First-principles data

Formula	Symmetry	Method	Result	measured
cesium copper niobium telluride (CsCu2NbTe4)	Pna2_1, #33	r2SCAN+rVV10	bulk modulus K 21 GPa	-
magnesium iridium thallium hydride (MgIrTlH6)	P312, #149	r2SCAN	electron band mass 0.49 m_0	-
Ba2GeLi4Si	Pmm2, #25	r2SCAN	calculated electronic band gap 0.00 eV	-
PdAuZn2	Pmma	r2SCAN	density of states at the Fermi level 0.25 per eV per atom	-
intermetallic RbK2Ag3Bi2	R-3m, #166	r2SCAN+rVV10 shifted to the HSE06 gap	refractive index n (λ → ∞) 3.11; clamped-ion dielectric permittivity ε(∞) 9.66; RI at 589 nm 4.97; long-wavelength birefringence 0.214; 589 nm birefringence 1.896; direct absorption edge (α = 1 μm⁻¹) 1.51 eV	-
BaSrSn4	P2/m	r2SCAN	elastic constant C11 48.2 GPa; elastic constant C12 23.9 GPa; elastic constant C13 23.9 GPa; elastic constant C22 76.6 GPa; elastic constant C23 25.5 GPa; elastic constant C33 76.2 GPa	-
mercury cadmium indium iodide (HgCdIn2I4)	C2/m, #12	r2SCAN+rVV10	electron effective mass along a direction 4° from [100] 0.38 m_0; b-axis electron effective mass 0.56 m_0; conduction-band effective mass at 4° from the normal to the (001) plane 0.99 m_0	-
hafnium zirconium sulfide (HfZrS)	P3m1, #156	r2SCAN	elastic constant C11 206 GPa; elastic constant C12 87.2 GPa; elastic constant C13 101 GPa; elastic constant C33 210 GPa; elastic constant C44 89.5 GPa; elastic constant C14 -39.3 GPa	-
As2Ca6NS	P2_1/c, #14	r2SCAN	ρλ figure of merit along the worst transport axis 170 ×10⁻¹⁶ Ω m²; transport spin polarization 89 %	-
CeRu4Sb12	Im-3	r2SCAN	Ce-5d N(EF) per eV per Ce atom 0.095; Ce-4f N(EF) per eV per Ce atom 0.80; Ru-4d N(EF) per eV per Ru atom 0.29; Sb-5s N(EF) per eV per Sb atom 0.007; Sb-5p N(EF) per eV per Sb atom 0.24	-
manganese scandium sulfide (Mn2ScS4)	P4_1, #76	r2SCAN	mn* parallel to the (001) plane 16 m_0; me* along c 14 m_0	-
intermetallic Hf3Cu	P4/mmm, #123	r2SCAN	5d-projected electron count per Hf site in the occupied bands 3.1; occupied Hf 5d band centre relative to EF -1.73 eV; 3d-projected electron count per Cu site in the occupied bands 9.6; occupied Cu 3d band centre relative to EF -3.58 eV	-
LiTl4AcO8	R3m	r2SCAN	formation energy per atom -1.35 eV/atom	-
CsLi2As	Pmmn	r2SCAN+rVV10	Vzz(Cs) -9.50 ×10²¹ V/m²; EFG asymmetry (Cs) 0.20; Cs quadrupolar coupling magnitude 0.788 MHz; highest-frequency Cs NQR line 0.168 MHz; Vzz(Li) 0.31 ×10²¹ V/m²; EFG asymmetry (Li) 0.01	-
intermetallic Sr8RhPdAu2	P2/m, #10	r2SCAN	elastic constant C11 37.3 GPa; elastic constant C12 16.8 GPa; elastic constant C13 17.3 GPa; elastic constant C22 33.6 GPa; elastic constant C23 19.3 GPa; elastic constant C33 32.4 GPa	-
thallium neodymium erbium selenide (Tl3Nd2ErSe6)	C2/m, #12	r2SCAN+rVV10 shifted to the HSE06 gap	refractive index n (λ → ∞) 2.74; clamped-ion dielectric permittivity ε(∞) 7.53; RI at 589 nm 3.02; long-wavelength birefringence 0.058; 589 nm birefringence 0.076; direct absorption edge (α = 1 μm⁻¹) 2.67 eV	-
C2OZr6	Pnnm, #58	r2SCAN	closest Zr–O contact distance 2.26 Å; closest Zr–C contact distance 2.28 Å	-
indium neptunium chloride (In5Np2Cl12)	C2/m, #12	r2SCAN+U	Np-site μ_spin magnitude (incl. SOC) 3.60 μB; net spin magnetisation including spin-orbit coupling 6.77 μB per formula unit	-
Pd12CuGa3	P4/mmm	r2SCAN	ρλ figure of merit along the worst transport axis 17.1 ×10⁻¹⁶ Ω m²	-
calcium osmium phosphide (CaOs2P2)	I4/mmm, #139	r2SCAN	mean interband ε″ (800–2500 nm) 15	-
intermetallic Sr6CaMg5	Cmmm, #65	r2SCAN	interband ε2 at 0.5 eV 74; interband ε2 at 0.75 eV 35; interband ε2 at 1 eV 18; interband ε2 at 1.25 eV 12; interband ε2 at 1.5 eV 8.2; interband ε2 at 2 eV 7.3	-
Cl8Fe7O18Sb10	P-1, #2	r2SCAN+U+rVV10	Weiss constant θ -2.0 K	-
Pd8Se	P-62m	r2SCAN	interband ε2 at 0.5 eV 156; interband ε2 at 0.75 eV 92; interband ε2 at 1 eV 60; interband ε2 at 1.25 eV 56; interband ε2 at 1.5 eV 34; interband ε2 at 2 eV 20	-
CoCr2Fe3O24P6	R3, #146	r2SCAN+U	calculated Eg^dir 1.69 eV	-
RbCo(SO4)2	C2/m	r2SCAN+U	formation energy per atom -1.65 eV/atom	-
C15H13N3	P21	HSE06	calculated electronic band gap 4.52 eV	-
LiTlMnBr4	I-4	r2SCAN+U+rVV10	Br quadrupolar coupling magnitude 87.9 MHz; highest-frequency Br NQR line 45.6 MHz	-
strontium iridium niobium oxide (Sr2IrNbO6)	P2_1/m, #11	r2SCAN shifted to the HSE06 gap	refractive index n (λ → ∞) 2.50; clamped-ion dielectric permittivity ε(∞) 6.23; RI at 589 nm 2.75; long-wavelength birefringence 0.198; 589 nm birefringence 0.288; direct absorption edge (α = 1 μm⁻¹) 2.61 eV	-
niobium palladium arsenide (Nb2Pd8As)	Immm, #71	r2SCAN	4d-projected electron count per Nb site in the occupied bands 4.0; occupied Nb 4d band centre relative to EF -3.16 eV; 4d-projected electron count per Pd site in the occupied bands 9.2; occupied Pd 4d band centre relative to EF -3.71 eV; 4s-projected electron count per As site in the occupied bands 1.5; occupied As 4s band centre relative to EF -12.85 eV	-
strontium tantalum oxide (Sr5Ta4O15)	P-3m1, #164	GW (G0W0@r2SCAN)	calculated electronic band gap 5.15 eV	band gap = 4.75 eV (hexagonal, powder)
intermetallic Ta2Rh4Zn3	C2/m, #12	r2SCAN	nearest-neighbour spacing d(Zn–Zn) 2.55 Å; closest Ta–Rh contact distance 2.63 Å; closest Rh–Zn contact distance 2.65 Å	-
strontium aluminum titanium sulfide (Sr2AlTiS5)	Cmc2_1, #36	r2SCAN	ΔE_hull 40 meV per atom; atomisation energy per atom 4.86 eV/atom; density 3.39 g/cc	-